Simulation summary

[r2SCAN+rVV10] a-SiCN:H with 39 at.% H (modeled as Si₃₆N₂₂C₂₈H₅₄), reaction Si-H + NH3 → Si-NH2 + H2 of one molecule with one Si-H bond, at one 1.47 Å bond picked as typical, with the attacked Si bonded to 1 H and 3 N, and the leaving H to 1 Si, before the molecule comes (remark: the glass is a bond-switching model): Bader charge of the attacked Si = 2.98 e, Bader charge of the leaving H = -0.66 e